Computed values

1. Nb₇W (#139): DFT (r2SCAN) Nb 4d partial density of states at the Fermi level per eV per Nb atom 1.07, W 5d partial density of states at the Fermi level per eV per W atom 0.81
2. Ru2RhAl3 (P4/mmm): DFT (r2SCAN) modulus of rigidity (G) 120 GPa, tensile modulus 305 GPa, Poisson's ratio ν 0.27, ρ 8.07 g/cc, incompressibility K 220 GPa, A_U 0.05
3. Au₅Mn (#123): DFT (r2SCAN) Mn 3d partial density of states at the Fermi level per eV per Mn atom 0.31, Au 5d partial density of states at the Fermi level per eV per Au atom 0.079
4. SrCa5S6 (C2/m): DFT (r2SCAN) principal component of the electric field gradient at the strontium site 0.25 ×10²¹ V/m², asymmetry parameter of the electric field gradient at Sr 0.75, absolute value of eQV_zz/h at the strontium nucleus 1.82 MHz, highest NQR transition frequency for Sr 0.289 MHz
5. AuRh₄Zn₅ (#123): DFT (r2SCAN) Rh 4d orbital occupancy per atom 8.7, DOS-weighted average of E − E_F over occupied Rh 4d states -2.02 eV, Au 5d orbital occupancy per atom 9.8, DOS-weighted average of E − E_F over occupied Au 5d states -5.15 eV, Zn 3d orbital occupancy per atom 10, DOS-weighted average of E − E_F over occupied Zn 3d states -6.93 eV
6. CoMnV₆ (#123): DFT (r2SCAN) B_0 161 GPa
7. AlCs₂O₁₂U₃ (#166): DFT (r2SCAN) volume-normalized absorption cross section of a small nanosphere in water (400–700 nm) 2.2 μm²/μm³, volume-normalized absorption cross section of a small nanosphere in water (700–1350 nm) 3.1 μm²/μm³
8. C₇H₁₁MnN₂O₄P (#4): r2SCAN+rVV10 stiffness coefficient c44 11.1 GPa, stiffness coefficient c55 8.1 GPa, stiffness coefficient c66 20.9 GPa, stiffness coefficient c15 -2.1 GPa, stiffness coefficient c25 -4.1 GPa, stiffness coefficient c35 -5.6 GPa
9. CoCrIr₆ (#123): DFT (r2SCAN) electronic density of states N(E_F) with SO coupling 0.79 per eV per atom, E_coh with spin-orbit coupling 5.91 eV atom⁻¹
10. BeHgS₂ (#122): DFT (r2SCAN) CBM effective mass 0.26 m_e
11. Y2Pt3AuGe4 (P-4m2): DFT (r2SCAN) unscreened intraband plasma energy 5.24 eV, minimum principal-axis bare plasma energy ħω_p,min 4.43 eV, lowest-energy plasmon 15.56 eV, localized surface plasmon resonance quality factor −ε_1/ε_2 at 633 nm 0.24, fraction of incident sunlight absorbed by an opaque specimen 43 %, fraction of daylight transmitted by a 10-nm-thick film 37 %
12. K2GaAlTe4 (I-4): r2SCAN+rVV10 formation enthalpy -0.8 eV atom⁻¹
13. RhRu₃Y₄ (#47): DFT (r2SCAN) d_NN(Y–Ru) 2.92 Å, d_NN(Y–Rh) 2.94 Å
14. Rh5Pt3 (P4/mmm): DFT (r2SCAN) modulus of rigidity (G) 128 GPa, tensile modulus 331 GPa, Poisson's ratio ν 0.30, ρ 15.9 g/cc, incompressibility K 269 GPa, A_U 0.23
15. CrLi₄O₆Ta (#5): r2SCAN+U electron effective mass m_e* along the b direction 1.2 m_e, conduction-band effective mass 9° off the bc-plane normal 3.0 m_e, electron effective mass at 9° from the c axis 10 m_e
16. CCo₂PY (#63): DFT (r2SCAN) d_NN(Co–C) 1.77 Å, d_NN(Co–P) 2.28 Å, d_NN(Y–C) 2.51 Å
17. IrMg₃O₆ (#148): r2SCAN shifted to the HSE06 gap theoretical E_onset − E_g 0.15 eV, absorption threshold for vertical transitions at α = 10 μm⁻¹ 2.25 eV, optical absorption coefficient for vertical transitions at a wavelength of 589 nm 1.5 per μm, theoretical maximum power conversion efficiency of a 0.5 μm thick solar cell from direct absorption 19.8 %
18. Ba₂F₈In (#12): hybrid DFT (HSE06) theoretical direct band gap 1.93 eV
19. AgAu2GaTe4 (I-42m): r2SCAN+rVV10 mean Ag Bader volume 24.3 Å³, mean Au Bader volume 28.4 Å³, mean Ga Bader volume 18.6 Å³, mean Te Bader volume 34.6 Å³
20. MgTiIrGa (F-43m): DFT (r2SCAN) electronic DOS at the Fermi energy 0.32 per eV per atom
21. Br₁₁KMo₂ (#2): r2SCAN+U+rVV10 d_NN(Mo–Br) 2.42 Å, d_NN(K–Br) 3.38 Å
22. CuMnPtZn (#216): DFT (r2SCAN) electronic DOS at the Fermi energy 0.32 per eV per atom
23. C₆H₁₁N₉O₁₀ (#4): r2SCAN+rVV10 shifted to the HSE06 gap absorption threshold for vertical transitions at α = 1 μm⁻¹ 3.60 eV, theoretical E_onset − E_g 0.05 eV, absorption threshold for vertical transitions at α = 10 μm⁻¹ 3.60 eV, optical absorption coefficient for vertical transitions at a wavelength of 589 nm 0.00 per μm, theoretical maximum power conversion efficiency of a 0.5 μm thick solar cell from direct absorption 0.9 %
24. Na2AgCaF6 (P1): DFT (r2SCAN) CBM effective mass 15.00 m_e
25. AgRhSc₂ (#123): DFT (r2SCAN) Sc 3d partial density of states at the Fermi level per eV per Sc atom 0.69, Rh 4d partial density of states at the Fermi level per eV per Rh atom 0.53, Ag 4d partial density of states at the Fermi level per eV per Ag atom 0.073
26. Fr2KNiF6 (I4/mmm): r2SCAN+U magnetic moment 0.1 μB/atom
27. CaCo2 (Fd-3m): DFT (r2SCAN) formation enthalpy 0.2 eV atom⁻¹
28. C7NClF4 (Pca21): r2SCAN+rVV10 CBM effective mass 3.90 m_e
29. BaCuZn (P-6m2): DFT (r2SCAN) Ba 5d partial density of states at the Fermi level per eV per Ba atom 0.95, Cu 3d partial density of states at the Fermi level per eV per Cu atom 0.061, Zn 3d partial density of states at the Fermi level per eV per Zn atom 0.005
30. Br₆SnTc (#12): r2SCAN+rVV10 shifted to the HSE06 gap refractive index in the long-wavelength limit 2.86, optical permittivity ε_opt 8.20, real refractive index (589 nm) 1.96, long-wavelength Δn 0.916, Δn(589 nm) 1.695, absorption threshold for vertical transitions at α = 1 μm⁻¹ 1.37 eV
31. Fe₂GaLi₃O₆ (#164): r2SCAN+U atomic volume 9 Å³ per atom
32. La₄Pt₃Rh (#25): DFT (r2SCAN) interband contribution to ε_2 at 3 eV 15, interband contribution to ε_2 at 5 eV 8.6